compound & case & theory & remark & adsorption energy of the intact molecule, negative when bound [eV] \\
\hline
Ru(0001) (clean surface) & tricarbonyl(trimethylenemethane)ruthenium adsorbed on a full inhibitor layer of diethyl disulfide (bound by Et2S2 → 2 C2H5S*; 2.5 per nm²), 1.57 nm² supercell & r2SCAN+rVV10 & not checked against measurements & -0.42 \\